At the ωB97M-V//ωB97X-D3(BJ) level, the gas-phase dissociation VCl3(NEt2) → VCl3 + NEt2 (remark: not checked against measurements) shows a bond dissociation energy at 0 K of 2.56 eV.
According to PBE0-D3(BJ)//ωB97X-D3(BJ), the gas-phase dissociation RhCp(CO)(thf) → RhCp(thf) + CO (thf: tetrahydrofuran) (remark: not checked against measurements) has a bond dissociation energy at 0 K of 2.25 eV.
According to B2GP-PLYP-D3(BJ)//ωB97X-D3(BJ), the gas-phase dissociation WCl5(py) → WCl5 + pyridine (py: pyridine) (remark: not checked against measurements) has a bond dissociation energy at 0 K of 1.45 eV.
At the PBE0-D3(BJ)//ωB97X-D3(BJ) level, the gas-phase dissociation Pt(CO)2(thf) → Pt(CO)(thf) + CO (thf: tetrahydrofuran) (remark: not checked against measurements) shows a bond dissociation energy at 0 K of 0.98 eV.
At the PBE0-D3(BJ)//ωB97X-D3(BJ) level, gas-phase loss of an Cl atom from CoCl2(thf), giving CoCl(thf) (thf: tetrahydrofuran) (remark: not checked against measurements) shows a bond dissociation energy at 0 K of 3.89 eV.
At the CCSD(T)//ωB97X-D3(BJ) level, the gas-phase dissociation TiH(NHMe)3 → TiH(NHMe)2 + NHMe (remark: not checked against measurements) shows a bond dissociation energy at 0 K of 3.89 eV.
At the r2SCAN-D4//ωB97X-D3(BJ) level, the gas-phase dissociation S(OiPr)2 → S(OiPr) + OiPr (remark: not checked against measurements) shows a bond dissociation energy at 0 K of 2.56 eV.
At the r2SCAN-D4//ωB97X-D3(BJ) level, the gas-phase dissociation Ge(NH2)(dmamp) → Ge(NH2) + dmamp (dmamp: 1-dimethylamino-2-methyl-2-propoxo) (remark: not checked against measurements) shows a bond dissociation energy at 0 K of 3.79 eV.
According to PBE0-D3(BJ)//ωB97X-D3(BJ), the gas-phase dissociation NbCl5(SMe2) → NbCl4(SMe2) + Cl (remark: not checked against measurements) has a bond dissociation energy at 0 K of 2.85 eV.
At the r2SCAN-D4//ωB97X-D3(BJ) level, the gas-phase dissociation La(allyl)3 → La(allyl)2 + allyl (remark: not checked against measurements) shows a bond dissociation energy at 0 K of 2.73 eV.
According to ωB97M-V//ωB97X-D3(BJ), the gas-phase dissociation MgCpPh → MgPh + Cp (remark: not checked against measurements) has a bond dissociation energy at 0 K of 3.65 eV.
According to B2GP-PLYP-D3(BJ)//ωB97X-D3(BJ), the gas-phase dissociation YCp2(SH) → YCp(SH) + Cp (remark: not checked against measurements) has a bond dissociation energy at 0 K of 4.81 eV.
At the PBE0-D3(BJ)//ωB97X-D3(BJ) level, the gas-phase dissociation Sn(hmds)(OH) → Sn(hmds) + OH (hmds: bis(trimethylsilyl)amido) (remark: not checked against measurements) shows a bond dissociation energy at 0 K of 3.87 eV.
At the B2GP-PLYP-D3(BJ)//ωB97X-D3(BJ) level, the gas-phase dissociation La(NEtMe)2(OH) → La(NEtMe)(OH) + NEtMe (remark: not checked against measurements) shows a bond dissociation energy at 0 K of 3.43 eV.
According to B2GP-PLYP-D3(BJ)//ωB97X-D3(BJ), gas-phase AsCl2(hmds) → AsCl2 + hmds (hmds: bis(trimethylsilyl)amido) (remark: not checked against measurements) has a bond dissociation energy at 0 K of 3.34 eV.
According to CCSD(T)//ωB97X-D3(BJ), the gas-phase dissociation SiEt4 → SiEt3 + C2H5 (remark: not checked against measurements) has a bond dissociation energy at 0 K of 3.79 eV.
At the PBE0-D3(BJ)//ωB97X-D3(BJ) level, the gas-phase dissociation As(NH2)(OtBu)2 → As(NH2)(OtBu) + OtBu (remark: not checked against measurements) shows a bond dissociation energy at 0 K of 3.10 eV.
According to B2GP-PLYP-D3(BJ)//ωB97X-D3(BJ), the gas-phase dissociation PtCl2(PMe3) → PtCl(PMe3) + Cl (remark: not checked against measurements; includes a large, rough spin-orbit shift) has a bond dissociation energy at 0 K of 3.54 eV.
According to r2SCAN-D4//ωB97X-D3(BJ), cleavage of the Mn(CO)5–CF3 bond in gas-phase Mn(CF3)(CO)5 (remark: not checked against measurements) has a bond dissociation energy at 0 K of 2.22 eV.
According to r2SCAN-D4//ωB97X-D3(BJ), the gas-phase dissociation NbF5(NHMe2) → NbF5 + HNMe2 (remark: not checked against measurements) has a bond dissociation energy at 0 K of 1.34 eV.
At the B2GP-PLYP-D3(BJ)//ωB97X-D3(BJ) level, the gas-phase dissociation V(NtBu)Br3 → VBr3 + NtBu (remark: not checked against measurements; the double hybrid and the other functionals disagree; an electronic state is unsure) shows a bond dissociation energy at 0 K of 5.52 eV.
According to ωB97M-V//ωB97X-D3(BJ), the gas-phase dissociation NbO(OH)(OiPr)2 → NbO(OiPr)2 + OH (remark: not checked against measurements) has a bond dissociation energy at 0 K of 5.09 eV.
According to ωB97M-V//ωB97X-D3(BJ), the gas-phase dissociation NbF5(NMe3) → NbF5 + NMe3 (remark: not checked against measurements) has a bond dissociation energy at 0 K of 1.32 eV.
At the CCSD(T)//ωB97X-D3(BJ) level, the gas-phase dissociation ZnMe(NC4H8) → Zn(NC4H8) + CH3 (ligand: pyrrolidino) (remark: not checked against measurements) shows a bond dissociation energy at 0 K of 3.31 eV.
According to PBE0-D3(BJ)//ωB97X-D3(BJ), the gas-phase dissociation NiMe2(tmeda) → NiMe(tmeda) + CH3 (tmeda: tetramethylethylenediamine) (remark: not checked against measurements) has a bond dissociation energy at 0 K of 1.83 eV.
At the PBE0-D3(BJ)//ωB97X-D3(BJ) level, the gas-phase dissociation LaPhCl2 → LaPhCl + Cl (remark: not checked against measurements) shows a bond dissociation energy at 0 K of 5.28 eV.
According to PBE0-D3(BJ)//ωB97X-D3(BJ), the gas-phase dissociation NbCl4(OSiMe3) → NbCl3(OSiMe3) + Cl (remark: not checked against measurements) has a bond dissociation energy at 0 K of 3.20 eV.
At the B2GP-PLYP-D3(BJ)//ωB97X-D3(BJ) level, the gas-phase dissociation W(CO)4(PMe3) → W(CO)4 + PMe3 (remark: not checked against measurements) shows a bond dissociation energy at 0 K of 2.45 eV.
According to CCSD(T)//ωB97X-D3(BJ), the gas-phase dissociation PMe2(SiMe3) → PMe(SiMe3) + CH3 (remark: not checked against measurements) has a bond dissociation energy at 0 K of 3.03 eV.
According to ωB97M-V//ωB97X-D3(BJ), the gas-phase dissociation Pt(C2Me2)(CO)2 → Pt(C2Me2)(CO) + CO (C2Me2: 2-butyne) (remark: not checked against measurements) has a bond dissociation energy at 0 K of 1.30 eV.
At the ωB97M-V//ωB97X-D3(BJ) level, gas-phase loss of an Cl atom from WCl5(thf), giving WCl4(thf) (thf: tetrahydrofuran) (remark: not checked against measurements) shows a bond dissociation energy at 0 K of 2.64 eV.
At the ωB97M-V//ωB97X-D3(BJ) level, the gas-phase dissociation CuF(hfac) → CuF + hfac (hfac: hexafluoroacetylacetonato) (remark: not checked against measurements) shows a bond dissociation energy at 0 K of 3.19 eV.